First-principles data

Compound & Space group & System & experimental value & Functional & Result \\
\hline
La$_{2}$In$_{3}$N$_{5}$ & #194 & - & - & DFT (r2SCAN) & density 6.51 g/cm³; energy above competing phases 159 meV/atom; cohesive energy 4.41 eV/atom; states at Fermi level 0.03 per eV per atom \\
Hf$_{6}$Ge & #12 & - & - & DFT (r2SCAN) & density 12.84 g/cm³; energy above competing phases 56 meV/atom; cohesive energy 6.26 eV/atom; states at Fermi level 0.58 per eV per atom \\
SrPbTc2O6 & R32 & - & - & DFT (r2SCAN) & density 7.79 g/cm³; energy above competing phases 6 meV/atom; cohesive energy 5.38 eV/atom \\
AlTiNS2 & P-3m1 & - & - & r2SCAN+rVV10 & density 3.33 g/cm³; energy above competing phases 64 meV/atom; cohesive energy 5.44 eV/atom; states at Fermi level 0.07 per eV per atom \\
LiAuTe & F-43m & - & - & r2SCAN+rVV10 & density 8.36 g/cm³; energy above competing phases 35 meV/atom; cohesive energy 3.23 eV/atom; states at Fermi level 0.01 per eV per atom \\
CuCoInO4 & P-1 & - & - & r2SCAN+U & density 6.40 g/cm³; energy above competing phases 56 meV/atom \\
NbVS$_{3}$ & #147 & - & - & r2SCAN+rVV10 & density 4.60 g/cm³; energy above competing phases 7 meV/atom; cohesive energy 5.55 eV/atom; states at Fermi level 0.14 per eV per atom \\
AgMg$_{2}$(PO$_{4}$)$_{2}$ & #108 & - & - & DFT (r2SCAN) & density 3.04 g/cm³; energy above competing phases 45 meV/atom; cohesive energy 5.09 eV/atom \\
B6Sb & P-3m1 & - & - & r2SCAN+rVV10 & density 3.99 g/cm³; cohesive energy 5.66 eV/atom \\
AlTi$_{3}$N$_{5}$ & #8 & - & - & DFT (r2SCAN) & density 4.19 g/cm³; energy above competing phases 133 meV/atom; cohesive energy 6.18 eV/atom \\
Zr9C & C2/m & - & - & DFT (r2SCAN) & density 6.45 g/cm³; energy above competing phases 28 meV/atom; cohesive energy 6.08 eV/atom; states at Fermi level 0.74 per eV per atom \\
KBaBi$_{2}$MnFe$_{3}$O$_{10}$ & #25 & - & - & DFT (r2SCAN) & density 6.81 g/cm³; energy above competing phases 55 meV/atom; cohesive energy 4.74 eV/atom \\
Y$_{10}$B$_{14}$O$_{3}$ & #164 & - & - & DFT (r2SCAN) & density 5.34 g/cm³; energy above competing phases 31 meV/atom; cohesive energy 6.23 eV/atom; states at Fermi level 0.32 per eV per atom \\
tetragonal PtO & - & - & density = 14.1 g/cm³ (tetragonal, 298 K) & DFT (r2SCAN) & density 13.61 g/cm³; cohesive energy 4.66 eV/atom; states at Fermi level 0.123 per eV per atom \\
Sr$_{2}$N & #166 & - & density = 3.547 g/cm³ (X-ray) & r2SCAN+rVV10 & density 3.57 g/cm³; energy above competing phases -94 meV/atom; cohesive energy 3.62 eV/atom; states at Fermi level 0.29 per eV per atom \\
Ni$_{5}$Ga$_{2}$P & #55 & - & - & DFT (r2SCAN) & density 8.50 g/cm³; energy above competing phases 70 meV/atom; cohesive energy 4.42 eV/atom; states at Fermi level 0.52 per eV per atom \\
TaV$_{2}$C$_{2}$ & #11 & - & - & DFT (r2SCAN) & density 9.14 g/cm³; cohesive energy 7.10 eV/atom; states at Fermi level 0.524 per eV per atom \\
LiV$_{2}$C$_{21}$S$_{4}$ & #1 & - & - & DFT (r2SCAN) & density 2.54 g/cm³; energy above competing phases 29 meV/atom; cohesive energy 6.80 eV/atom; states at Fermi level 0.07 per eV per atom \\
La$_{2}$Fe$_{3}$Sn$_{5}$ & #2 & - & - & DFT (r2SCAN) & density 7.28 g/cm³; energy above competing phases 31 meV/atom; cohesive energy 4.23 eV/atom; states at Fermi level 0.50 per eV per atom \\
Fe$_{3}$Ni$_{24}$Si$_{5}$ & #221 & - & - & DFT (r2SCAN) & density 8.42 g/cm³; energy above competing phases 29 meV/atom; cohesive energy 4.95 eV/atom; states at Fermi level 0.65 per eV per atom \\
WS$_{4}$ & #124 & - & - & r2SCAN+rVV10 & density 5.71 g/cm³; energy above competing phases 314 meV/atom; cohesive energy 4.38 eV/atom; states at Fermi level 0.24 per eV per atom \\
Cu$_{4}$Bi$_{2}$O & #12 & - & - & r2SCAN+rVV10 & density 10.07 g/cm³; energy above competing phases 204 meV/atom; cohesive energy 3.61 eV/atom; states at Fermi level 0.26 per eV per atom \\
Y$_{2}$Pt$_{3}$Si & #11 & - & - & DFT (r2SCAN) & density 11.39 g/cm³; energy above competing phases 50 meV/atom; cohesive energy 6.24 eV/atom; states at Fermi level 0.40 per eV per atom \\
TiSeF$_{8}$ & #2 & - & - & r2SCAN+rVV10 & density 3.30 g/cm³; energy above competing phases -3 meV/atom; cohesive energy 4.22 eV/atom \\
AgHf$_{2}$Se$_{4}$ & #15 & - & - & r2SCAN+rVV10 & density 7.69 g/cm³; energy above competing phases 38 meV/atom; cohesive energy 5.19 eV/atom; states at Fermi level 0.11 per eV per atom \\
RbBaNiIrO$_{6}$ & #166 & - & - & DFT (r2SCAN) & density 6.90 g/cm³; energy above competing phases 22 meV/atom; cohesive energy 4.71 eV/atom \\
Mn$_{5}$Ir$_{3}$ & #115 & - & - & DFT (r2SCAN) & density 12.81 g/cm³; energy above competing phases 25 meV/atom; cohesive energy 5.08 eV/atom; states at Fermi level 0.55 per eV per atom \\
MoIr & #123 & spin polarisation off & - & DFT (r2SCAN) & density 16.22 g/cm³; cohesive energy 6.69 eV/atom; states at Fermi level 0.45 per eV per atom \\
ZrSn$_{2}$Se$_{6}$ & #166 & - & - & r2SCAN+rVV10 & density 5.65 g/cm³; energy above competing phases 2 meV/atom; cohesive energy 4.05 eV/atom \\
Y6Fe3Ni & Cm & - & - & DFT (r2SCAN) & density 5.29 g/cm³; energy above competing phases 120 meV/atom; cohesive energy 4.31 eV/atom; states at Fermi level 0.78 per eV per atom \\
LaP2 & P21/c & no spin & LaP2 (high-temperature LaAs2 type, Cc): density = 4.86 g/cm³ (single crystal) & r2SCAN+rVV10 & density 4.89 g/cm³; cohesive energy 5.05 eV/atom \\
TlAgSn$_{2}$Te$_{2}$ & #156 & - & - & r2SCAN+rVV10 & density 6.42 g/cm³; energy above competing phases 131 meV/atom; cohesive energy 3.01 eV/atom; states at Fermi level 0.07 per eV per atom \\